{"formula": "aqueous-phase reaction of HF plus H3O⁺ with the germanium silicate model cluster GeF3–OSi(OH)3 that breaks the Ge–O bond", "case": "explicit solvation by 3 extra waters, 1 molar etchant in preassociated form, associative channel", "xc": "PBE0-D3(BJ)/SMD//B3LYP-D4", "remark": "this method missed its lab check; in ωB97M-V/SMD it lies below a neighboring minimum, so is no barrier from that side", "G_rel of the 4th TS (H transfer, 25 °C, zero at separated reactants) [kJ/mol]": -7.6}
{"formula": "Sb_5/O-TiN(111) (full O layer on the next N sites)", "case": "best structure from the search, no reaction with the substrate", "xc": "PBEsol", "remark": "the same calculation in r2SCAN+rVV10 missed its lab check; an idealized termination", "E_b/n relative to isolated adatoms (positive = attractive) [eV]": 1.68, "energy to remove one atom from the cluster as an isolated adatom [eV]": 1.91, "average binding energy per atom of the supported cluster, free-atom reference (positive = bound) [eV]": 2.72, "binding energy relative to separate adsorbed clusters of 3 and 2 atoms (positive if bound) [eV]": 2.17}
{"formula": "Ir(111) with no preadsorbed species", "case": "band of the C-C stretch of CH bonded to two C and Ir (mixed with the bend of CH bonded to two C and Ir; the higher in wavenumber of 2 such; one mode per cell) at the reacting site before the step C5H5* + H* → CpH (earlier: CpH dissociates at a bond to H), lateral cell size 1.0 nm²", "xc": "PBEsol", "remark": "not checked against measurements", "integrated IR absorption intensity per cell, polarised along the surface normal [km/mol]": 0.1}
{"formula": "wurtzite Al0.67Sc0.33N(0001) film sandwiched between two Pt(111) electrodes under short-circuit boundary conditions", "case": "8 cation planes thick, ordered alloy with zigzag chains of the rarer cation, fcc Pt strained to fit the film, abrupt single-domain model, polarized from bottom to top, with one N vacancy in the outermost layer at the bottom interface, one per 55 Å², neutral cell, planes counted from the interface that the polarization points away from", "xc": "r2SCAN+rVV10", "remark": "not checked against measurements", "LDOS at E_F (cation plane 1) [per eV per cation]": 0.023, "LDOS at E_F (cation plane 2) [per eV per cation]": 0.0033, "LDOS at E_F (cation plane 3) [per eV per cation]": 0.00038, "LDOS at E_F (cation plane 4) [per eV per cation]": 9.2e-05, "LDOS at E_F (cation plane 5) [per eV per cation]": 0.00035, "LDOS at E_F (cation plane 6) [per eV per cation]": 0.00074}
{"formula": "bixbyite scandium sesquioxide", "case": "N_O–V_Sc center, charge 0, C1 symmetry, local vibrational mode: the only one, mainly a stretch of O-N", "xc": "RPBE at r2SCAN's lattice", "remark": "its lab check passed, but had no case like this", "harmonic frequency [cm^-1]": 1425}
{"formula": "quartz (silicon(IV) oxide)", "sg": "P3_221", "case": "Ga_Si–H_i center, energetically preferred configuration in each charge state", "xc": "HSE06", "remark": "not checked against measurements", "ε(+1/0) − E_v [eV]": 0.21, "pressure coefficient of the (+1/0) charge transition level with respect to the valence band edge [meV/GPa]": 16, "pressure dependence of the (+1/0) level depth below E_C, d(E_C − E_T)/dP [meV/GPa]": 89}
{"formula": "CuAu-I ordered InGaAs2", "sg": "P-4m2", "case": "Ta on Ga's site, net spin 0 μB at charge +2 and 1 μB at charge +1", "xc": "r2SCAN", "remark": "such energies were too low in their lab check", "E_em^vert (e⁻ capture, initial q = +2) [eV]": 0.17, "Franck-Condon photoionization energy for hole release from charge +2 [eV]": 0.13}
{"formula": "In dangling bond (backed by two As and one O) with added OH near the interface of Al2O3 on In-terminated InAs(001)", "case": "in InAs, 0.5 Å from the lower cation-terminated InAs(001)/Al2O3 interface (no. 2)", "xc": "HSE06", "remark": "one site in one model; the passivant also bonds to other atoms", "total spin moment in charge state 0 [μB]": 0.00}
{"formula": "Mo3Si", "sg": "Pm-3n", "case": "Mn migration by the vacancy mechanism, on Mo's site, paired with a vacancy of Mo", "xc": "PBEsol on r2SCAN geometries", "remark": "not checked against measurements", "solute–vacancy binding energy (positive = attractive) [eV]": -0.18}
{"formula": "the gas-phase ion-pair formation e⁻ + CrO2Et2 → Cr(O)Et2⁺ (rearranged) + O⁻ + e⁻", "xc": "PBE0-D3(BJ)//ωB97X-D3(BJ)", "remark": "not checked against measurements; the double hybrid and the other functionals disagree", "thermochemical threshold E_th(0 K) [eV]": 10.75}
{"formula": "zinc monoxide", "case": "Ba_Zn, charge state 0, defect concentration 1×10²⁰ cm⁻³, orientational average", "xc": "r2SCAN + T-matrix and Boltzmann transport", "remark": "this method missed its lab check; may not be converged in the phonon mesh", "κ_lat at 300 K with boundary scattering (L = 20 nm) [W/(m·K)]": 8.83, "κ_lat at 300 K with boundary scattering (L = 100 nm) [W/(m·K)]": 14.6, "κ_lat at 300 K with boundary scattering (L = 1000 nm) [W/(m·K)]": 19.7}
{"formula": "Ta(N(CH3)2)5 + OH → Ta(CH3NCH2)(N(CH3)2)4 + H2O in the gas phase", "xc": "PBE0-D3(BJ)//ωB97X-D3(BJ)", "remark": "the same calculation in ωB97M-V missed its lab check on transition metals' reaction enthalpies", "heat of reaction ΔH at 298 K [kJ/mol]": -128.5}
{"formula": "H-terminated 4H-SiC(0001) (one H per top Si) with 6.1 H per nm² replaced by Br", "case": "removal of one surface atom as SiBr(g), lateral cell area of 0.98 nm²", "xc": "RPBE//r2SCAN+rVV10", "remark": "not checked against measurements; an upper bound; on the hexagonally stacked one of this polytype's two terraces", "E_removal (easiest site found, any ligands from the surface) [eV]": 7.30}
{"formula": "wurtzite AlN(0001) film sandwiched between two Pt(111) electrodes under short-circuit boundary conditions", "case": "8 cation planes thick, fcc Pt strained to fit the film, abrupt single-domain model, with 1/3 N added for each outermost cation at its top interface, polarized away from the top interface", "xc": "PBEsol with a finer k-mesh on r2SCAN+rVV10 geometries", "remark": "not checked against measurements; an electrode reconstructed; an electrode reconstructed in the reference capacitor; includes any change in the interface's reconstruction", "uncorrected reaction energy for N uptake by the stoichiometric interface from N2 at 0 K [eV per N added]": 0.90}
{"formula": "amorphous oxide of In and Ga in the atomic ratio 1:2", "case": "O atom (bonded to 2 In and 2 Ga; 3.90 Å from the defect) at interstitial H (charge +1; as a hydroxyl; nearest metals Ga at 2.6 Å, Ga at 2.6 Å, Ga at 2.7 Å, Ga at 3.1 Å and In at 3.3 Å)", "xc": "r2SCAN", "remark": "not checked against measurements; a learned potential made the glass; includes a lasting rearrangement of the glass; without the cell's charged background, about 0.2 eV higher per unit of positive charge; with the core hole its sign may differ", "initial-state O 1s core-level binding energy shift relative to the O average in the defect-free film [eV]": 0.31, "ΔE_B(O 1s, initial state) with respect to the same site in the defect-free cell [eV]": 0.07}
{"formula": "monoclinic gallium sesquioxide", "case": "Ca_Ga–Mg_Ga center, energetically preferred configuration in each charge state", "xc": "HSE06", "remark": "the pair may not be bound; the supercell may bias an open shell's anisotropy; not checked against measurements", "E_f(strained) − E_f(unstrained) for q = -1 at E_F = E_VBM, hydrostatic ΔV/V_0 = -1.5% [meV]": 290, "E_f(strained) − E_f(unstrained) for q = -1 at E_F = E_VBM, hydrostatic ΔV/V_0 = +1.5% [meV]": -292, "change in defect formation energy at -2% biaxial strain in the (001) plane for charge state -1, with the Fermi level at the VBM [meV]": 568, "change in defect formation energy at -1% strain under uniaxial stress along [100], charge state -1, Fermi level at the VBM [meV]": 68, "change in defect formation energy at +1% strain under uniaxial stress along [100], charge state -1, Fermi level at the VBM [meV]": -71}
{"formula": "the transition state of the gas-phase protolysis Pt(CH3)3Cp + HBr → Pt(CH3)2CpBr + CH4", "case": "singlet path, step 2 of 2", "xc": "ωB97X-D3(BJ)", "r(Pt–C) of the scissile bond [Å]": 2.53, "Mayer bond order of the Pt–C bond broken in the reaction": 0.35, "r(H–Br) of the scissile bond [Å]": 2.47, "Mayer bond order of the H–Br bond broken in the reaction": 0.13, "platinum–bromine distance for the bond that the reaction forms [Å]": 3.44, "MBO of the Pt–Br bond that forms in the reaction": 0.23}
{"formula": "thermal ALD of CuAl2 on Al/Cu-terminated θ-CuAl2(101) from [Cu(Me-amd)]2, then Al(CH3)2Cl, then H2", "case": "doses: 10 Pa for 2 s then 100 Pa for 10 s then 100 Pa for 10 s, with 5 s purges, Me-amd: N,N'-dimethylacetamidinate", "xc": "a mean-field microkinetic model on rev-vdW-DF2 (worse than guessing on published processes)", "remark": "this model missed its lab check; growth from the precursor alone may be false; the precursor already loosens a ligand as it lands; the model has no sink for the precursor's carbon, so any that stays limits growth; saturation is unsure, as dense layers rebuild the surface; no growth of CuAl2, with solid C favoured; that may be false, as this functional puts deposition too far uphill; a gap in growth may be false, as a full layer can jam in the model", "net per-cycle Al growth at 200 °C [atoms/nm²]": 0.00, "net per-cycle Cu growth at 200 °C [atoms/nm²]": 0.00}
{"formula": "Ge(100)-2×1 surface saturated with H–Ge–Ge–OH dimers, all oriented the same way within a row", "case": "surface O atom (bonded to H, and to Hf of the adsorbate; 0.2 Å below the adsorbate-free surface's top heavy atom) beside reacted Hf(NMe2)4 (turned into C8H26HfN4O (with H2O from the slab, on Ge and O)), coverage 0.78 × 10¹⁴ cm⁻²", "xc": "HSE06 ΔSCF on r2SCAN+rVV10 geometries", "remark": "its lab check passed, but had no case like this; other products may be lower", "O 1s core-level binding energy (CLBE, from the surface's pre-adsorption vacuum level, aligned to one measured peak) [eV]": 534.74}
{"formula": "the reaction HCOOH* → HCO* + OH* on Mo(321) precovered with 3.6 N(CH3)2 per nm²", "case": "1.11 nm² cell", "xc": "harmonic transition-state theory on rev-vdW-DF2", "remark": "this method missed its lab check on clean surfaces' barriers; only an estimate, as no saddle converged", "log10 of the rate constant of the forward reaction in s⁻¹ at 200 °C": 12.0, "log10 of the rate constant of the forward reaction in s⁻¹ at 300 °C": 12.2, "log10 of the rate constant of the forward reaction in s⁻¹ at 400 °C": 12.3, "log10(k_rev/s⁻¹) at 300 °C, per site at unit coverages": -3.3}
{"formula": "a-InGaZnO4 terminated by OH at an areal density of 6.9 nm⁻²", "case": "band of the bend of OH bonded to Ga (the higher in wavenumber of 2 such; one mode per cell) at the reacting site before the step O-HfCl3* + H2O → O-HfCl2(OH)* + HCl (earlier: HfCl4 binds at O-H and loses Cl as HCl), lateral cell size 1.2 nm²", "xc": "PBEsol", "remark": "such values missed their lab check in r2SCAN+rVV10; one small patch, and a learned potential made the glass; other bonds also changed, which the equation doesn't show", "harmonic vibrational frequency [cm^-1]": 1042}
{"formula": "the gas-phase ligand exchange HfCl4 + GeH4 → HfHCl3 + GeH3Cl", "xc": "ωB97M-V//ωB97X-D3(BJ)", "remark": "not checked against measurements", "heat of reaction ΔH at 298 K [kJ/mol]": 129.4, "reaction Gibbs energy Δ_rG at 100 °C and 1 bar [kJ/mol]": 118.7, "reaction Gibbs energy Δ_rG at 200 °C and 1 bar [kJ/mol]": 115.5, "reaction Gibbs energy Δ_rG at 300 °C and 1 bar [kJ/mol]": 112.3, "reaction Gibbs energy Δ_rG at 400 °C and 1 bar [kJ/mol]": 109.0}
{"formula": "ordered Mg0.5Zn0.5O", "sg": "Pmc2_1", "case": "Ru_i, atomically ordered alloy", "xc": "G₀W₀@r2SCAN + r2SCAN relaxation energies", "remark": "a lower state may be missing; less sure for a partly filled d or f shell; an unsure finite-size correction; the host's gap may be too narrow; not converged with the cell's size; not checked against measurements", "ε(+3/+2) − E_v [eV]": 1.69}
{"formula": "BN", "sg": "F-43m", "case": "interstitial Ni, neutral", "xc": "PBEsol (partly with r2SCAN force constants) + T-matrix", "remark": "not checked against measurements; rough, as a distortion around the defect is nearly unstable", "lowest-lying phonon scattering resonance frequency, phase-shift derived, sharp or broad [THz]": 3.0}
{"formula": "amorphous oxide of In and Zn in the atomic ratio 2:1", "case": "O atom (neighbours Zn at 2.12 Å (which has 4 O), In at 2.12 Å (6 O), In at 2.19 Å (6 O), In at 2.30 Å (6 O)), pristine structure from quench run 6, 1 eV line broadening, absolute energy scale set by the measured peak of ZnO", "xc": "r2SCAN with a full core hole", "remark": "such values missed their lab check; a learned potential made the glass", "O K-edge absorption onset at a cross section of 0.25 Mb [eV]": 531.64, "center of gravity of the O K-edge absorption from 528 to 548 eV [eV]": 538.14, "X-ray absorption peak energy E_p (O K edge, 1st of 3 peaks) [eV]": 533.3, "hν at the 2nd of 3 O K-edge absorption maxima [eV]": 537.4, "photon energy at the 3rd of 3 O K-edge absorption maxima [eV]": 540.3}
{"formula": "bare (110)-oriented tungsten surface", "case": "S atom (bonded to 2 H, and to 2 W of the surface) of intact adsorbed H2S, coverage 0.88 × 10¹⁴ cm⁻²", "xc": "RPBE ΔSCF on r2SCAN+rVV10 geometries", "remark": "not checked against measurements; at best metastable, as a reacted form is lower", "shift in S 2p3/2 core ionisation energy (binding energy plus adsorbate-free surface work function) relative to sulfur attached to 2 H in H2S gas [eV]": -1.26}
{"formula": "alpha-quartz germanium(IV) oxide", "case": "Al_Ge–Si_Ge center, charge 0, spin 1/2, about C1 symmetry, nucleus: Si with 4 O at 1.60 to 1.63 Å, part of the defect, 3.48 Å from the atom with the most spin", "xc": "DD-PBE0 on HSE06 geometries", "remark": "HSE06, which gave the structure, may spread the hole too far", "N↑ − N↓ in the atom's Voronoi cell [electrons]": -0.001}
{"formula": "(0001)-oriented beta-Si3N4 with surface concentrations of 6.0 NH2/nm2 and 6.0 NH/nm2", "case": "reaction N-H* + N-Zr(NMe2)3* → (N)2Zr(NMe2)2* + HNMe2 (later ligand exchange; following N-H* + Zr(NMe2)4 → N-Zr(NMe2)3* + HNMe2; the grafted Zr is bonded to one NH and one NH2 of the surface), periodic cell with a 1.50 nm² cross section", "xc": "r2SCAN+rVV10", "remark": "may be largely strain", "ZPE correction to the reaction energy, to the separated products [eV]": 0.02}
{"formula": "wurtzite AlN", "sg": "P63mc", "case": "B on Al's site next to Be on Al's site, in its lowest form at each charge", "xc": "r2SCAN", "remark": "not checked against measurements", "ε(0/-1) − E_v [eV]": 0.97, "pressure coefficient of the (0/-1) charge transition level with respect to the valence band edge [meV/GPa]": -15, "pressure dependence of the (0/-1) level depth below E_C, d(E_C − E_T)/dP [meV/GPa]": 57}
{"formula": "CH3CHCH(a) → CH3CCH(a) + H(a) on the Rh(100) facet", "xc": "harmonic transition-state theory on optB88-vdW//rev-vdW-DF2", "remark": "the same calculation in rev-vdW-DF2 missed its lab check on barriers", "log10 of the rate constant of the forward reaction in s⁻¹ at 200 °C": 12.6, "log10 of the rate constant of the forward reaction in s⁻¹ at 300 °C": 12.7, "log10 of the rate constant of the forward reaction in s⁻¹ at 400 °C": 12.8, "log10(k_rev/s⁻¹) at 300 °C, per site at unit coverages": 5.4}
{"formula": "MgZnSe2", "sg": "P-4m2", "case": "interstitial P, an ordered alloy", "xc": "G₀W₀@r2SCAN + r2SCAN+rVV10 relaxation energies", "remark": "a lower state may be missing; the host's gap may be too narrow; not converged with the cell's size; not checked against measurements", "ε(+1/0) − E_v [eV]": 1.85, "ε(0/-1) − E_v [eV]": 2.05}
{"formula": "polar orthorhombic (Pca21) Hf0.5Zr0.5O2 with Sr on 6.25% of the cation sites and compensating vacancies on 3.12% of the O sites", "case": "(111) film at -2% biaxial strain, one quasi-random Hf15Zr15Sr2O62 cell, uniform polarization reversal with oxygen crossing the cation planes, through Pbcm", "xc": "r2SCAN+rVV10", "volume per cation at the transition state [Å^3]": 32.94, "computed energy gap (at the transition state) [eV]": 4.01}